First-principles data

1. Rb3CaCd2F9 [#164]: r²SCAN valence-band separation E_v1 − E_v2 0.00 eV
2. C14H20Cl2N4O4 [#2]: r2SCAN+rVV10 valence-band separation E_v1 − E_v2 0.46 eV
3. C12H17N3O2 [#2]: r2SCAN+rVV10 valence-band separation E_v1 − E_v2 0.00 eV
4. La3Ga3Al2SnO14 [#150]: r²SCAN valence-band separation E_v1 − E_v2 0.00 eV